First-principles data

Task: estimate the transition-state theory on optB88-vdW//r2SCAN+rVV10 result for MoOF4 adsorbed on a full inhibitor layer of (dimethylamino)trimethylsilane (bound by SiMe3(NMe2) + H* → SiC3H9* + C2H7N; 2.7 per nm²) on a-Al$_2$O$_3$ (7.2 OH/nm²) (1.11 nm² cell, gas at 10 Pa) (remark: not checked against measurements; one patch of a glass that a learned potential made; the slab has a lower form; with estimated vibrations).
Answer: log₁₀ of the equilibrium fractional surface coverage of the undissociated molecule at 400 °C, reactions excluded -7.8

Q: What does transition-state theory on r2SCAN+rVV10 give for tricarbonyl(2,3-dimethylbutadiene)ruthenium adsorbed on a full inhibitor layer of butanethiol (bound by BuSH → C4H9S* + ½ H2; 5.6 per nm²), less one molecule per cell, on clean TiN(100) (1.78 nm² cell, gas at 10 Pa) (remark: not checked against measurements; its electronic state is in doubt; the reference layer relaxed to a lower form; with estimated vibrations)?
A: The log₁₀ of the equilibrium fractional surface coverage of the undissociated molecule at 250 °C, reactions excluded is -10.7.

Task: estimate the transition-state theory on rev-vdW-DF2//r2SCAN+rVV10 result for pentakis(dimethylamido)tantalum adsorbed on a full inhibitor layer of acetic acid (bound by AcOH + OH* → C2H3O2* + H2O; 3.4 per nm²) on a-SiO$_2$ (4.1 OH/nm²) (1.45 nm² cell, gas at 10 Pa) (remark: not checked against measurements; one patch of a glass that a learned potential made; the slab has a lower form; with estimated vibrations).
Answer: log₁₀ of the equilibrium fractional surface coverage of the undissociated molecule at 250 °C, reactions excluded -13.9

Task: estimate the transition-state theory on rev-vdW-DF2//r2SCAN+rVV10 result for isopropoxodimethylaluminium adsorbed on a full inhibitor layer of (dimethylamino)trimethylsilane (bound by SiMe3(NMe2) → SiC5H14N* + ½ H2; 2.0 per nm²) on bare W(110) (1.48 nm² cell, gas at 10 Pa) (remark: not checked against measurements; with estimated vibrations).
Answer: log₁₀ of the equilibrium fractional surface coverage of the undissociated molecule at 250 °C, reactions excluded -9.7

Task: estimate the transition-state theory on rev-vdW-DF2//r2SCAN+rVV10 result for MoCl5 adsorbed on a full inhibitor layer of butanoic acid (bound by nPrCOOH + NH2* → C4H7O2* + NH3; 4.3 per nm²), less one molecule per cell, on a-Si$_3$N$_4$ surface bearing 4.3 NH$_2$ groups and 4.3 NH groups per nm² (1.16 nm² cell, gas at 10 Pa) (remark: not checked against measurements; one patch of a glass that a learned potential made; the slab has a lower form; with estimated vibrations).
Answer: log₁₀ of the equilibrium fractional surface coverage of the undissociated molecule at 400 °C, reactions excluded -9.0

Q: What does transition-state theory on HSE06-D3(BJ)//r2SCAN+rVV10 give for 1-hexyne adsorbed on amorphous HfO2 with 6.7 OH per nm² (1.19 nm² cell, gas at 10 Pa) (remark: not checked against measurements; one patch of a glass that a learned potential made)?
A: The log₁₀ of the equilibrium fractional surface coverage of the undissociated molecule at 250 °C, reactions excluded is -2.8.

Task: estimate the transition-state theory on rev-vdW-DF2//r2SCAN+rVV10 result for (1-ethyl-1,4-cyclohexadiene)(ethylbenzene)ruthenium adsorbed on a full inhibitor layer of pyridine (bound by pyridine → pyridine*; 2.5 per nm²) on Ru(0001) (clean surface) (1.57 nm² cell, gas at 10 Pa) (remark: not checked against measurements; with estimated vibrations).
Answer: log₁₀ of the equilibrium fractional surface coverage of the undissociated molecule at 250 °C, reactions excluded -7.3

Q: What does transition-state theory on rev-vdW-DF2//r2SCAN+rVV10 give for trimethylindium adsorbed on a full inhibitor layer of (dimethylamino)trimethylsilane (bound by SiMe3(NMe2) → SiC5H14N* + ½ H2; 2.0 per nm²) on Mo(110) (clean surface) (1.54 nm² cell, gas at 10 Pa) (remark: not checked against measurements; with estimated vibrations)?
A: The log₁₀ of the equilibrium fractional surface coverage of the undissociated molecule at 250 °C, reactions excluded is -9.7.